First-principles data

With PET-OMAD-S (machine-learned potential), we obtain for rock-salt indium monotelluride a compression modulus of 45 GPa. In experiments on it, the bulk modulus is 69.7 GPa (6-coordinate).
With r²SCAN, we obtain for Cs2PtCl2Br2 [Pmm2] an ε_s of 4.8.